At the VASP (PBEsol) level, GaP doped with zinc to 8×10¹⁶ cm⁻³ and strained by +0.6% (remark: the next with an even envelope) shows a splitting to the next level of 31.7 meV.